Computed values

DFT (PBEsol) run on Fe4Zn3 [I4/mmm] finished: N(E) within ~0.2 eV of EF = 0.936 states/eV per atom, spin polarisation in the vicinity of the Fermi level = 12.82 %, shear modulus (VRH average) = 56.87 GPa, E_VRH = 149.2 GPa, elastic stiffness c11 = 156.2 GPa, elastic stiffness c12 = 113.4 GPa
DFT (LDA) run on (100) Fe2La3N3P2 surface [I4/mmm], film thickness 7.5 Å finished: N(E) within ~0.2 eV of EF = 0.418 states/eV per atom
DFT (PBEsol) run on (10-10) GeSc2Se surface [R-3m], film thickness 6.6 Å finished: N(E) within ~0.2 eV of EF = 0.642 states/eV per atom
DFT (LDA) run on Bi2InSe4 [R-3m], 2D form, thickness 1 layer finished: N(E) within ~0.2 eV of EF = 0.666 states/eV per atom